ScZrN2 (space group P4/nmm) by DFT-r2SCAN → bulk modulus 240 GPa
HfZrO (space group Cmmm) by DFT-r2SCAN → magnetic moment 0.00 μB per atom
CdGeN2 (cadmium germanium nitride) (space group I-42d), temperature: 300 by Boltzmann equation in PET-MAD, on a structure that the potential relaxed and DFT didn't → mean lattice thermal conductivity at 300 K by the Boltzmann equation in a learned potential 25.67 W/(m K), lattice thermal conductivity in its best direction at 300 K by the Boltzmann equation in a learned potential 26.82 W/(m K), lattice thermal conductivity in its worst direction at 300 K by the Boltzmann equation in a learned potential 23.36 W/(m K), ratio of the best direction's lattice thermal conductivity to the worst's at 300 K by the Boltzmann equation in a learned potential 1.15, mean lattice thermal conductivity with one isotope of each element at 300 K by the Boltzmann equation in a learned potential 26.92 W/(m K), mean width of the phonons, as a share of their frequency, at 300 K by the Boltzmann equation in a learned potential 0.71 %
LiNbRhIn (space group F-43m), carriers: holes by PBEsol, with the gap widened to HSE06's → electronic permittivity with the gap widened to HSE06's 21.9, static permittivity with the gap widened to HSE06's 36.3